Computed values

Compound & Space group & Case & Functional & Remark & Result \\
\hline
4H-SiC & P63mc & Al on Si's site next to Si on C's site, 4H polytype, charge 0, spin 1/2, on the quasi-cubic site of C and the quasi-cubic site of Si, about C3v symmetry, nucleus: C with 3 Si at 1.85 to 1.87 Å and 1 Al at 1.93 Å, 3.14 Å from the atom with the most spin, mean of 3 alike & r²SCAN on HSE06 geometries & in a test radical the isotropic part was over 25% off the all-electron value & carbon-13 contact hyperfine coupling 26.3 MHz; axial component b of the carbon-13 hyperfine tensor (A∥ = a + 2b) 6.44 MHz \\
cubic diamond (carbon) & - & Si–vacancy pair (Si$_{\mathrm{C}}$–V$_{\mathrm{C}}$), charge 0, spin 1, about D3d symmetry, nucleus: C with 3 C at 1.52 to 1.54 Å and 1 Si at 1.99 Å, with the most spin, mean of 6 alike & HSE & - & carbon-13 contact hyperfine coupling 39.0 MHz; axial component b of the carbon-13 hyperfine tensor (A∥ = a + 2b) 12.2 MHz; integrated spin magnetization in the atom's Voronoi volume 0.211 electrons; integrated s spin density inside the atomic PAW sphere 0.015 electrons; N$_p$↑ − N$_p$↓ in the atom's PAW sphere 0.134 electrons \\
α-quartz silica & - & C-S pair (C$_{\mathrm{O}}$–S$_{\mathrm{O}}$), charge +1, spin 1/2, about C1 symmetry, nucleus: C with 1 S at 1.76 Å and 2 Si at 1.86 Å, part of the defect and with the most spin & HSE & - & carbon-13 contact hyperfine coupling 82.0 MHz; axial component b of the carbon-13 hyperfine tensor (A∥ = a + 2b) 67.9 MHz; integrated spin magnetization in the atom's Voronoi volume 0.734 electrons; integrated s spin density inside the atomic PAW sphere 0.024 electrons; N$_p$↑ − N$_p$↓ in the atom's PAW sphere 0.374 electrons \\
monoclinic gallium oxide & - & C-Cl pair (C$_{\mathrm{O}}$–Cl$_{\mathrm{O}}$), charge 0, spin 1/2, on the O site with 3 Ga at a mean 1.91 Å and the O site with 4 Ga at a mean 2.01 Å, about Cs symmetry, nucleus: C with 4 Ga at 1.91 to 2.19 Å, part of the defect and with the most spin & r²SCAN on HSE06 geometries & this charge is never the stable one; in a test radical the isotropic part was over 25% off the all-electron value & carbon-13 contact hyperfine coupling 105 MHz; axial component b of the carbon-13 hyperfine tensor (A∥ = a + 2b) 59.5 MHz \\
wurtzite aluminum nitride & #186 & C-Mg pair (C$_{\mathrm{N}}$–Mg$_{\mathrm{Al}}$), charge -1, spin 1/2, about C3v symmetry, nucleus: C with 3 Al at 1.91 Å and 1 Mg at 2.16 Å, part of the defect and with the most spin & r²SCAN on HSE06 geometries & in a test radical the isotropic part was over 25% off the all-electron value & carbon-13 contact hyperfine coupling 75.4 MHz; axial component b of the carbon-13 hyperfine tensor (A∥ = a + 2b) 60.1 MHz \\
boron nitride & #216 & C-C pair (C$_{\mathrm{B}}$–C$_{\mathrm{B}}$), charge -1, spin 1/2, about C1 symmetry, nucleus: C with 1 C at 1.45 Å and 3 N at 1.47 to 1.49 Å, part of the defect, 1.45 Å from the atom with the most spin & PBEsol on HSE06 geometries & this charge is never the stable one & carbon-13 contact hyperfine coupling -11.9 MHz; axial component b of the carbon-13 hyperfine tensor (A∥ = a + 2b) -2.84 MHz; integrated spin magnetization in the atom's Voronoi volume 0.018 electrons \\
α-alumina & #167 & C-F pair (C$_{\mathrm{Al}}$–F$_{\mathrm{O}}$), charge +3, spin 1/2, about C1 symmetry, nucleus: C with 3 O at 1.29 to 1.30 Å, part of the defect, 2.85 Å from the atom with the most spin & PBEsol on HSE06 geometries & - & carbon-13 contact hyperfine coupling -0.28 MHz; axial component b of the carbon-13 hyperfine tensor (A∥ = a + 2b) 0.60 MHz; integrated spin magnetization in the atom's Voronoi volume 0.000 electrons \\
monoclinic zirconia & #14 & C-Hf pair (C$_{\mathrm{O}}$–Hf$_{\mathrm{Zr}}$), charge +1, spin 1/2, on the O site with 3 Zr at a mean 2.09 Å, about C1 symmetry, nucleus: C with 1 O at 1.44 Å, 1 Zr at 2.15 Å and 1 Hf at 2.22 Å, part of the defect and with the most spin & HSE & - & carbon-13 contact hyperfine coupling 83.1 MHz; axial component b of the carbon-13 hyperfine tensor (A∥ = a + 2b) 62.5 MHz; integrated spin magnetization in the atom's Voronoi volume 0.707 electrons; integrated s spin density inside the atomic PAW sphere 0.023 electrons; N$_p$↑ − N$_p$↓ in the atom's PAW sphere 0.339 electrons \\